DFT results

LaIrSi3 (space group No. 107), (100) facet, thickness t = 6.4 Å
functional: r²SCAN+rVV10
work function Φ: 4.09 eV

niccolite (nickel arsenide), (11-20) facet, thickness t = 7.2 Å
functional: PBEsol
work function Φ: 4.97 eV

Li2AgCd, (100) film, about 11 Å thick ({110} on the underlying cubic axes), with Au for the outermost Ag
functional: LDA
work function Φ: 3.96 eV

HfZrTaSe6, Bi_{Se} defect (next to 2 Ta and 1 Zr) in a sheet, 1 of 18 replaced
functional: r2SCAN
remark: doubtful
work function Φ: 4.89 eV

ZnSnAsSb (space group No. 160), (11-20) facet, thickness t = 6.4 Å
functional: r²SCAN+SOC
work function Φ: 5.01 eV

TaSeTe (space group R3m), sheet, 3 layers
functional: PBEsol
remark: doubtful
work function Φ: 5.29 eV

ThCr2Si2-type SrCo2P2 (space group No. 139), (101) facet, thickness t = 3.5 Å
functional: PBEsol
work function Φ: 4.61 eV

Heusler ZrCo2Sn (space group No. 225), (110) facet, thickness t = 4.4 Å
functional: PBEsol
work function Φ: 3.75 eV

L10 MnGa (space group P4/mmm), (110) surface, 3.8 Å film
functional: r2SCAN
work function Φ: 4.36 eV

NbCo6Ge6 (space group No. 191), (10-11) facet, thickness t = 7.5 Å
functional: r2SCAN
work function Φ: 4.91 eV

NiFe (space group No. 123), (110) facet, thickness t = 6.9 Å
functional: PBEsol
work function Φ: 4.63 eV

LiIr (space group No. 187), (11-20) facet, thickness t = 5.3 Å
functional: LDA
work function Φ: 3.87 eV

lanthanum (La), thin film exposing the (0001) face, ca. 12 Å thick
functional: PBEsol
work function Φ: 3.32 eV

α-lanthanum dicarbide, (110) facet, thickness t = 11.2 Å
functional: PBE
work function Φ: 2.39 eV

orthorhombic nickel germanide (space group No. 62), (010) facet, thickness t = 5.1 Å
functional: PW91
work function Φ: 4.51 eV

HfNi4As2, thin film exposing the (001) face, about 8 Å thick, orientation given in the ordered crystal's axes, with platinum in place of the outermost nickel
functional: revPBE
work function Φ: 4.73 eV

Al3Ag (space group No. 221), (111) facet, thickness t = 4.7 Å
functional: PBEsol
work function Φ: 4.31 eV

lanthanum monoselenide (LaSe), thin film exposing the (110) face, ~8 Å thick, outermost La replaced by Y
functional: PBEsol
work function Φ: 3.04 eV

TaMoN2 (space group No. 164), (10-10) facet, thickness t = 5.0 Å
functional: PBEsol
work function Φ: 4.70 eV

palladium (Pd), (001) facet, thickness t = 9.7 Å
functional: PBEsol
work function Φ: 5.21 eV
expt.: Pd (Fm-3m): work function = 5 eV (polycrystal, preferred literature value)

Ti2NbN3 (space group No. 139), (001) facet, thickness t = 12.8 Å
functional: PBEsol
work function Φ: 3.27 eV

AuSb2 (space group Pa-3), (001) surface, 10.2 Å film
functional: r²SCAN+D4
work function Φ: 4.39 eV

TiVSi4 (space group F222), (110) surface, 8.1 Å film
functional: AM05
work function Φ: 3.92 eV

FeB-type TiSi (space group Pnma), (100) surface, 16.3 Å film
functional: PBE
work function Φ: 2.94 eV